Computed values

a-In–Ga–Zn–O with cation ratio In:Ga:Zn = 1:1:4, In atom (neighbours O at 2.03, 2.03, 2.08 and 2.12 Å; nearest metal Zn at 3.13 Å; 2.14 Å from the defect) at an O vacancy (charge +1; the missing O was bonded to 1 In and 3 Zn; nearest metals Zn at 1.7 Å, Zn at 1.9 Å, In at 2.1 Å, Zn at 2.5 Å and Ga at 3.6 Å) | HSE06 on r²SCAN geometries (remark: a learned potential made the glass; it may ionize in a larger cell; this form is never the stable one in HSE06) | l = 0 component of the spin population in the atom's PAW augmentation sphere: 0.016 electrons | on-site p spin magnetisation within the PAW radius: 0.015 electrons | spin-up minus spin-down d occupation in the atom's PAW sphere: 0.010 electrons
amorphous InGaZnO4, In atom (neighbours O at 2.12, 2.13, 2.13, 2.16, 2.28 and 2.35 Å; nearest metal Zn at 2.95 Å; 5.66 Å from the defect) at an O vacancy holding one H (charge 0; as H on metal; the missing O was bonded to 1 Ga and 2 Zn; nearest metals Ga at 1.7 Å, Zn at 2.1 Å, In at 2.6 Å, Zn at 3.0 Å and Zn at 3.4 Å) | r2SCAN (remark: a learned potential made the glass; this form is never the stable one in HSE06) | l = 0 component of the spin population in the atom's PAW augmentation sphere: 0.002 electrons | on-site p spin magnetisation within the PAW radius: 0.000 electrons | spin-up minus spin-down d occupation in the atom's PAW sphere: 0.000 electrons
amorphous Ga-Zn oxide (Ga:Zn = 5:1), Zn atom (neighbours O at 1.93, 1.97, 2.01, 2.18 and 2.37 Å; nearest metal Ga at 2.95 Å; 4.99 Å from the defect) at an O vacancy holding one H (charge 0; as H on metal; the missing O was bonded to 2 Ga and 1 Zn; nearest metals Ga at 1.9 Å, Ga at 2.0 Å, Zn at 2.3 Å, Ga at 3.2 Å and Ga at 3.3 Å) | LAK on r²SCAN geometries (remark: a learned potential made the glass; it may ionize in a larger cell; this form is never the stable one in HSE06) | l = 0 component of the spin population in the atom's PAW augmentation sphere: 0.005 electrons | on-site p spin magnetisation within the PAW radius: 0.003 electrons | spin-up minus spin-down d occupation in the atom's PAW sphere: 0.001 electrons
a-In-Ga-O (cation ratio In:Ga = 2:1), In atom (neighbours O at 2.04, 2.06, 2.14, 2.28 and 2.30 Å; nearest metal Ga at 3.29 Å; 5.08 Å from the defect) at an O vacancy (charge +1; the missing O was bonded to 1 In and 2 Ga; nearest metals Ga at 2.1 Å, Ga at 2.5 Å, In at 2.6 Å, In at 3.3 Å and Ga at 3.3 Å) | r2SCAN (remark: a learned potential made the glass; it may ionize in a larger cell; this form is never the stable one in HSE06) | l = 0 component of the spin population in the atom's PAW augmentation sphere: 0.008 electrons | on-site p spin magnetisation within the PAW radius: 0.003 electrons | spin-up minus spin-down d occupation in the atom's PAW sphere: 0.001 electrons
a-Ga-Zn-O (cation ratio Ga:Zn = 1:1), Zn atom (neighbours O at 1.90, 1.97 and 1.99 Å; nearest metal Ga at 2.90 Å; 1.87 Å from the defect) with the most spin in its sphere at an O vacancy (charge +1; the missing O was bonded to 1 Ga and 3 Zn; nearest metals Zn at 1.9 Å, Zn at 1.9 Å, Ga at 2.0 Å, Zn at 2.1 Å and Zn at 3.7 Å) | r2SCAN (remark: a learned potential made the glass; this form is never the stable one in HSE06) | l = 0 component of the spin population in the atom's PAW augmentation sphere: 0.031 electrons | on-site p spin magnetisation within the PAW radius: 0.034 electrons | spin-up minus spin-down d occupation in the atom's PAW sphere: 0.008 electrons
a-In–Ga–Zn–O with cation ratio In:Ga:Zn = 2:1:2, In atom (neighbours O at 2.04, 2.07, 2.09, 2.13 and 2.39 Å; nearest metal Zn at 3.04 Å; 4.72 Å from the defect) at an O vacancy (charge +1; the missing O was bonded to 1 In and 2 Ga; nearest metals Ga at 1.6 Å, Ga at 2.0 Å, In at 2.5 Å, Zn at 3.4 Å and Zn at 3.5 Å) | r2SCAN (remark: a learned potential made the glass; the structure isn't a minimum in HSE06; it may ionize in a larger cell; this form is never the stable one in HSE06) | l = 0 component of the spin population in the atom's PAW augmentation sphere: 0.001 electrons | on-site p spin magnetisation within the PAW radius: 0.000 electrons | spin-up minus spin-down d occupation in the atom's PAW sphere: 0.000 electrons
amorphous In-Ga oxide (In:Ga = 1:1), O atom (neighbours In at 2.04 Å (which has 3 O), In at 2.07 Å (5 O), In at 2.10 Å (6 O); 2.98 Å from the defect) at an O vacancy holding one H (charge 0; as H on metal; the missing O was bonded to 1 In and 2 Ga; nearest metals In at 1.6 Å, Ga at 2.0 Å, Ga at 2.7 Å, Ga at 3.5 Å and In at 3.7 Å) | HSE06 on r²SCAN geometries (remark: a learned potential made the glass; this form is never the stable one in HSE06) | l = 0 component of the spin population in the atom's PAW augmentation sphere: 0.005 electrons | on-site p spin magnetisation within the PAW radius: 0.061 electrons
a-In–Ga–Zn–O with cation ratio In:Ga:Zn = 2:1:3, Ga atom (neighbours O at 1.80, 1.85 and 1.89 Å; nearest metal Zn at 2.73 Å; 2.25 Å from the defect) with the most spin in its sphere at an O vacancy holding one H (charge 0; as H on metal; the missing O was bonded to 2 In, 1 Ga and 1 Zn; nearest metals Zn at 2.1 Å, In at 2.2 Å, In at 2.2 Å, Ga at 2.2 Å and Zn at 3.4 Å) | HSE06 on r²SCAN geometries (remark: a learned potential made the glass; this form is never the stable one in HSE06) | l = 0 component of the spin population in the atom's PAW augmentation sphere: 0.055 electrons | on-site p spin magnetisation within the PAW radius: 0.092 electrons | spin-up minus spin-down d occupation in the atom's PAW sphere: 0.011 electrons
a-In-Ga-O (cation ratio In:Ga = 1:5), O atom (neighbours Ga at 1.82 Å (which has 3 O), Ga at 2.04 Å (5 O), In at 2.14 Å (5 O); 3.03 Å from the defect) at an O vacancy (charge +1; the missing O was bonded to 3 Ga; nearest metals Ga at 1.8 Å, Ga at 2.2 Å, Ga at 2.4 Å, Ga at 3.4 Å and Ga at 3.5 Å) | HSE06 on r²SCAN geometries (remark: a learned potential made the glass; this form is never the stable one in HSE06) | l = 0 component of the spin population in the atom's PAW augmentation sphere: 0.004 electrons | on-site p spin magnetisation within the PAW radius: 0.057 electrons
amorphous In-Ga-Zn oxide (In:Ga:Zn = 4:2:3), In atom (neighbours O at 2.11, 2.13, 2.14, 2.15 and 2.16 Å; nearest metal Zn at 3.03 Å; 3.25 Å from the defect) at an O vacancy (charge +1; the missing O was bonded to 1 In, 1 Ga and 1 Zn; nearest metals Ga at 1.7 Å, In at 2.0 Å, Zn at 2.3 Å, In at 3.2 Å and Zn at 3.4 Å) | HSE06 on r²SCAN geometries (remark: a learned potential made the glass; this form is never the stable one in HSE06) | l = 0 component of the spin population in the atom's PAW augmentation sphere: -0.001 electrons | on-site p spin magnetisation within the PAW radius: -0.001 electrons | spin-up minus spin-down d occupation in the atom's PAW sphere: 0.000 electrons
amorphous In-Ga-Zn oxide (In:Ga:Zn = 1:2:1), Ga atom (neighbours O at 1.82, 1.87, 1.89 and 1.89 Å; nearest metal Zn at 2.79 Å; 3.69 Å from the defect) at interstitial H (charge 0; as H on metal; nearest metals Zn at 1.6 Å, Ga at 2.6 Å, Zn at 3.2 Å, Ga at 3.4 Å and In at 3.4 Å) | HSE06 on r²SCAN geometries (remark: a learned potential made the glass; the structure isn't a minimum in HSE06; this form is never the stable one in HSE06) | l = 0 component of the spin population in the atom's PAW augmentation sphere: -0.002 electrons | on-site p spin magnetisation within the PAW radius: 0.000 electrons | spin-up minus spin-down d occupation in the atom's PAW sphere: 0.002 electrons
a-In-Zn-O (cation ratio In:Zn = 5:1), Zn atom (neighbours O at 1.94, 1.96 and 1.96 Å; nearest metal In at 2.77 Å; 2.12 Å from the defect) at an O vacancy (charge +1; the missing O was bonded to 2 In and 1 Zn; nearest metals In at 1.6 Å, Zn at 2.1 Å, In at 2.5 Å, In at 2.6 Å and Zn at 2.7 Å) | r2SCAN (remark: a learned potential made the glass; it may ionize in a larger cell; this form is never the stable one in HSE06) | l = 0 component of the spin population in the atom's PAW augmentation sphere: 0.017 electrons | on-site p spin magnetisation within the PAW radius: 0.026 electrons | spin-up minus spin-down d occupation in the atom's PAW sphere: 0.014 electrons
a-Ga-Zn-O (cation ratio Ga:Zn = 1:2), Zn atom (neighbours O at 1.92, 1.99, 2.02 and 2.04 Å; H at 1.74 Å; nearest metal Zn at 2.82 Å; 1.74 Å from the defect) at interstitial H (charge 0; as H on metal; nearest metals Zn at 1.7 Å, Zn at 1.8 Å, Zn at 1.9 Å, Zn at 2.8 Å and Zn at 3.5 Å) | LAK on r²SCAN geometries (remark: a learned potential made the glass; the structure isn't a minimum in HSE06; this form is never the stable one in HSE06) | l = 0 component of the spin population in the atom's PAW augmentation sphere: -0.008 electrons | on-site p spin magnetisation within the PAW radius: -0.007 electrons | spin-up minus spin-down d occupation in the atom's PAW sphere: 0.059 electrons
a-In-Ga-O (cation ratio In:Ga = 1:2), In atom (neighbours O at 2.08, 2.09, 2.21, 2.27, 2.27 and 2.41 Å; nearest metal Ga at 3.09 Å; 4.67 Å from the defect) at an O vacancy (charge +1; the missing O was bonded to 1 In and 2 Ga; nearest metals In at 2.1 Å, Ga at 2.3 Å, Ga at 2.4 Å, In at 3.1 Å and Ga at 3.5 Å) | r2SCAN (remark: a learned potential made the glass; this form is never the stable one in HSE06) | l = 0 component of the spin population in the atom's PAW augmentation sphere: 0.003 electrons | on-site p spin magnetisation within the PAW radius: 0.001 electrons | spin-up minus spin-down d occupation in the atom's PAW sphere: 0.001 electrons
a-In–Ga–Zn–O with cation ratio In:Ga:Zn = 3:1:2, O atom (neighbours Ga at 1.84 Å (which has 4 O), Zn at 2.04 Å (5 O), In at 2.15 Å (6 O), In at 2.39 Å (5 O); 2.96 Å from the defect) at an O vacancy (charge +1; the missing O was bonded to 3 In; nearest metals In at 2.0 Å, In at 2.0 Å, In at 2.2 Å, Ga at 3.5 Å and Zn at 3.7 Å) | HSE06 on r²SCAN geometries (remark: a learned potential made the glass; this form is never the stable one in HSE06) | l = 0 component of the spin population in the atom's PAW augmentation sphere: 0.005 electrons | on-site p spin magnetisation within the PAW radius: 0.039 electrons
amorphous In-Ga-Zn oxide (In:Ga:Zn = 3:1:1), O atom (neighbours Ga at 2.10 Å (which has 5 O), In at 2.16 Å (6 O), In at 2.17 Å (6 O), In at 2.28 Å (4 O); 3.08 Å from the defect) at an O vacancy (charge +1; the missing O was bonded to 4 In; nearest metals In at 2.1 Å, In at 2.2 Å, In at 2.6 Å, In at 2.6 Å and In at 3.7 Å) | r2SCAN (remark: a learned potential made the glass; it may ionize in a larger cell; this form is never the stable one in HSE06) | l = 0 component of the spin population in the atom's PAW augmentation sphere: 0.007 electrons | on-site p spin magnetisation within the PAW radius: 0.038 electrons
a-In–Ga–Zn–O with cation ratio In:Ga:Zn = 1:3:2, Ga atom (neighbours O at 1.83, 1.90 and 1.90 Å; nearest metal Ga at 2.99 Å; 1.69 Å from the defect) with the most spin in its sphere at an O vacancy (charge +1; the missing O was bonded to 3 Ga; nearest metals Ga at 1.7 Å, Ga at 1.7 Å, Zn at 3.1 Å, Ga at 3.3 Å and Zn at 3.3 Å) | HSE06 on r²SCAN geometries (remark: a learned potential made the glass; this form is never the stable one in HSE06) | l = 0 component of the spin population in the atom's PAW augmentation sphere: 0.104 electrons | on-site p spin magnetisation within the PAW radius: 0.107 electrons | spin-up minus spin-down d occupation in the atom's PAW sphere: 0.010 electrons
a-In-Zn-O (cation ratio In:Zn = 1:1), In atom (neighbours O at 2.03, 2.12, 2.12, 2.35, 2.38 and 2.54 Å; nearest metal Zn at 3.15 Å; 4.85 Å from the defect) at an O vacancy (charge +1; the missing O was bonded to 4 In; nearest metals In at 1.9 Å, In at 2.2 Å, In at 2.7 Å, In at 2.7 Å and Zn at 3.1 Å) | HSE06 on r²SCAN geometries (remark: a learned potential made the glass; it may ionize in a larger cell; this form is never the stable one in HSE06) | l = 0 component of the spin population in the atom's PAW augmentation sphere: 0.003 electrons | on-site p spin magnetisation within the PAW radius: 0.001 electrons | spin-up minus spin-down d occupation in the atom's PAW sphere: 0.000 electrons
a-In-Zn-O (cation ratio In:Zn = 1:5), In atom (neighbours O at 2.06, 2.15, 2.17, 2.19 and 2.29 Å; nearest metal Zn at 3.02 Å; 5.62 Å from the defect) at an O vacancy (charge +1; the missing O was bonded to 1 In and 3 Zn; nearest metals Zn at 1.7 Å, Zn at 2.3 Å, Zn at 2.4 Å, In at 2.6 Å and Zn at 3.3 Å) | HSE06 on r²SCAN geometries (remark: a learned potential made the glass; this form is never the stable one in HSE06) | l = 0 component of the spin population in the atom's PAW augmentation sphere: 0.003 electrons | on-site p spin magnetisation within the PAW radius: 0.002 electrons | spin-up minus spin-down d occupation in the atom's PAW sphere: 0.000 electrons
a-In–Ga–Zn–O with cation ratio In:Ga:Zn = 1:4:1, Ga atom (neighbours O at 1.81, 1.85, 1.87 and 1.90 Å; nearest metal Ga at 3.19 Å; 6.79 Å from the defect) at an O vacancy holding one H (charge 0; as H on metal; the missing O was bonded to 1 In, 2 Ga and 1 Zn; nearest metals Ga at 1.8 Å, Zn at 2.1 Å, In at 2.3 Å, Ga at 2.5 Å and Ga at 3.5 Å) | HSE06 on r²SCAN geometries (remark: a learned potential made the glass; it may ionize in a larger cell; this form is never the stable one in HSE06) | l = 0 component of the spin population in the atom's PAW augmentation sphere: 0.010 electrons | on-site p spin magnetisation within the PAW radius: 0.006 electrons | spin-up minus spin-down d occupation in the atom's PAW sphere: 0.001 electrons
amorphous In-Ga-Zn oxide (In:Ga:Zn = 5:1:6), O atom (neighbours Ga at 1.88 Å (which has 4 O), Zn at 1.95 Å (3 O), Zn at 2.10 Å (5 O), In at 2.14 Å (5 O); 2.62 Å from the defect) at an O vacancy (charge +1; the missing O was bonded to 1 In, 1 Ga and 2 Zn; nearest metals Zn at 1.8 Å, Zn at 1.8 Å, In at 2.6 Å, Ga at 2.9 Å and Zn at 3.5 Å) | LAK on r²SCAN geometries (remark: a learned potential made the glass; it may ionize in a larger cell; this form is never the stable one in HSE06) | l = 0 component of the spin population in the atom's PAW augmentation sphere: 0.006 electrons | on-site p spin magnetisation within the PAW radius: 0.038 electrons
amorphous In-Ga-Zn oxide (In:Ga:Zn = 1:3:6), In atom (neighbours O at 2.07, 2.11, 2.20, 2.21, 2.26 and 2.32 Å; nearest metal Ga at 2.94 Å; 3.72 Å from the defect) at an O vacancy (charge +1; the missing O was bonded to 2 Ga and 1 Zn; nearest metals Ga at 1.5 Å, Ga at 1.6 Å, Zn at 3.0 Å, Zn at 3.1 Å and Zn at 3.5 Å) | HSE06 on r²SCAN geometries (remark: a learned potential made the glass; this form is never the stable one in HSE06) | l = 0 component of the spin population in the atom's PAW augmentation sphere: 0.002 electrons | on-site p spin magnetisation within the PAW radius: 0.001 electrons | spin-up minus spin-down d occupation in the atom's PAW sphere: 0.000 electrons
a-In-Zn-O (cation ratio In:Zn = 1:2), In atom (neighbours O at 2.03, 2.13, 2.16 and 2.54 Å; nearest metal Zn at 3.02 Å; 1.86 Å from the defect) with the most spin in its sphere at an O vacancy (charge +1; the missing O was bonded to 4 In; nearest metals In at 1.9 Å, In at 2.0 Å, In at 2.5 Å, Zn at 2.9 Å and In at 3.0 Å) | HSE06 on r²SCAN geometries (remark: a learned potential made the glass; it may ionize in a larger cell; this form is never the stable one in HSE06) | l = 0 component of the spin population in the atom's PAW augmentation sphere: 0.100 electrons | on-site p spin magnetisation within the PAW radius: 0.058 electrons | spin-up minus spin-down d occupation in the atom's PAW sphere: 0.008 electrons
a-Ga-Zn-O (cation ratio Ga:Zn = 1:5), Zn atom (neighbours O at 1.94, 1.96 and 1.99 Å; H at 1.75 Å; nearest metal Zn at 2.77 Å; 1.75 Å from the defect) at interstitial H (charge 0; as H on metal; nearest metals Zn at 1.7 Å, Zn at 1.7 Å, Zn at 2.4 Å, Ga at 3.0 Å and Ga at 3.3 Å) | r2SCAN (remark: a learned potential made the glass; this form is never the stable one in HSE06) | l = 0 component of the spin population in the atom's PAW augmentation sphere: -0.002 electrons | on-site p spin magnetisation within the PAW radius: 0.017 electrons | spin-up minus spin-down d occupation in the atom's PAW sphere: 0.041 electrons